DFT results

r²SCAN on HSE06 geometries predicts that a vacancy of B next to a vacancy of N in h-BN (P63/mmc) (at the measured lattice, charge -1, spin 1/2, about C2v symmetry, nucleus: B with 3 N at 1.39 to 1.47 Å, 1.39 Å from the atom with the most spin, mean of 2 alike) has a ¹¹B quadrupolar coupling constant C_Q of 3.64 MHz and a net unpaired spin inside the atomic Voronoi polyhedron of -0.005 electrons.